Simulation summary

1. 4H-silicon carbide, C_Si-V_Si, on the hexagonal site of Si and the quasi-cubic site of Si, net spin 2 μB at charge 0 and 3 μB at charge -1, in a metastable form at charge 0: DD-r²SCAN (remark: may be a broken-symmetry spin state; the spin is unsure) mass-weighted structural difference ΔQ = (Σ mi ΔR_i²)^½ between charge states 0 and -1 0.64 amu^½ Å, largest shift in atomic position between the relaxed 0 and -1 charge states 0.07 Å
2. β-Si3N4 (P63/m), interstitial H next to interstitial H, net spin 1 μB at charge -1 and 0 μB at charge -2, in a metastable form at charge -2: DD-r²SCAN (remark: one charge is never the lowest (negative U); the pair isn't bound at some charges) mass-weighted structural difference ΔQ = (Σ mi ΔR_i²)^½ between charge states -1 and -2 2.53 amu^½ Å, largest shift in atomic position between the relaxed -1 and -2 charge states 0.27 Å